DFT results

[DFT (r2SCAN)] GaIn₃O₆ [R3̄], Sn on the Ga site (site 1 of 2), 1/4 substitution (remark: doubtful): ΔE_sub = 1.7 eV
[OFR2] Hf₂S₈TaZr [P2/m]: electronic DOS in a window of about ±0.4 eV centered on the Fermi energy = 0.287 states/eV per atom
[rev-vdW-DF2] Pd5InGe [P4/mmm], Li substituting for Pd (12-fold site), 1 in 20 (remark: doubtful: it includes the strain energy of another functional's geometry): ΔE_sub = -0.5 eV
[DFT (LDA)] NiAl₂O₄ (nickel(II) aluminate) [I4₁/amd], vanadium on the Al site, 1/8 substitution (remark: doubtful: it includes the strain energy of another functional's geometry): ΔE_sub = 1.6 eV
[DFT (PBEsol)] Sr2MnO3F [P4/nmm], (100) surface, 7.6 Å film (remark: not the ground state): surface formation energy = 0.7 J m-2
[hybrid DFT (HSE06)] Al₃Ge₂NiSr₃ [P31m]: electronic DOS in a window of about ±0.4 eV centered on the Fermi energy = 0.355 states/eV per atom
[LAK] AuB₂Pt [F222]: reflectance at 589 nm = 38.99 %, n(589 nm) = 1.719, n(193 nm) = 1.675, optical extinction coefficient at a wavelength of 193 nm = 1.797
[DFT (r2SCAN)] Cd₃Mg₂Se₃Te₂ [Cm], neutral Te vacancy (next to 1 Cd and 3 Mg), cell size N_atoms = 30: average outward displacement of the defect's nearest neighbors = -0.434 Å, maximum host-atom displacement = 1.093 Å
[rSCAN] CsCl-type InRh [Pm3̄m], Si on the In site, x_Si = 12.5%: electronic DOS in a window of about ±0.4 eV centered on the Fermi energy = 0.559 states/eV per atom
[optB88-vdW] Nb₁₄SnV [P4/mmm], neutral Nb vacancy (site 2 of 5), cell size N_atoms = 32: electronic DOS in a window of about ±0.4 eV centered on the Fermi energy = 1.117 states/eV per atom
[PET-OMAD-S (machine-learned potential)] HfS₂Se₂Ta [P2/m], nanosheet, 1-layer (remark: doubtful: it includes the strain energy of another functional's geometry): formation enthalpy = -1.2 eV atom⁻¹
[hybrid DFT (HSE06)] MnS₄Ti [C2/m]: computed E_gap = 0.0 eV
[HSEsol] AuCsSSe₂ [C2/c]: computed widest band gap in the vicinity of the Fermi level = 2.224 eV, computed electronic gap between occupied and empty levels = 2.224 eV
[DFT (r2SCAN)] MgNZr₃ [Pm3̄m], neutral Mg on the Zr site, cell size N_atoms = 35: average outward displacement of the defect's nearest neighbors = -0.091 Å, maximum host-atom displacement = 0.091 Å
[DFT (PBEsol)] GaMnRh₆ [Pmmm], In on the Ga site, 1/4 substitution: electronic DOS in a window of about ±0.4 eV centered on the Fermi energy = 1.052 states/eV per atom, total spin moment per cell = 0.000 μ_B, maximum local spin moment = 2.688 μ_B
[DFT (r2SCAN)] CoGe₄Ir₂ [C2/m]: formation enthalpy = -0.2 eV atom⁻¹